Simulation summary

With r2SCAN meta-GGA, we obtain for La3CdAlS7 (P63) a mass density of 4.59 g/cm3, a formation energy with respect to competing phases of 10 meV per atom and a cohesive energy E_c of 5.08 eV/atom.

Calculations on triclinic AsTeSe₂ (P1) with r2SCAN+D4 yield a mass density of 4.45 g/cm3 and a formation energy with respect to competing phases of 58 meV per atom.

In the lab, SrZnSnSe4 (orthorhombic) shows a density of 5.009 g/cm³ (X-ray density). With r2SCAN meta-GGA, we obtain for orthorhombic SrZnSnSe₄ (Ama2) a mass density of 4.87 g/cm3, a formation energy with respect to competing phases of 3 meV per atom and a cohesive energy E_c of 3.48 eV/atom.

With r2SCAN meta-GGA, we obtain for orthorhombic EuNiN (Pnma) a mass density of 7.86 g/cm3, a formation energy with respect to competing phases of 18 meV per atom, a cohesive energy E_c of 4.68 eV/atom and a density of states at the Fermi level of 0.71 per eV per atom.